[r²SCAN] tetragonal TiCrCN [P4mm], (110)-oriented surface, 10.4 Å thin film (remark: doubtful): work function = 3.81 eV
[GGA-PBEsol] BaSO4 [Pnma], (100) surface, 4.4 Å film: ionization potential = 6.69 eV